First-principles data

K2PdCl6 (Fm-3m) by DFT (r2SCAN) -> calculated minimum direct energy gap 1.389 eV
SrBi2O6 (P-31m), +1.5% uniaxial strain parallel to [0001] by DFT (PBEsol) -> calculated minimum direct energy gap 1.578 eV
Sn2F3I (Cmcm), +1% uniaxial strain parallel to [100] by DFT (LDA) -> calculated minimum direct energy gap 2.364 eV
Be2TeS (P-4m2) by GW (G₀W₀@PBE) -> calculated minimum direct energy gap 2.691 eV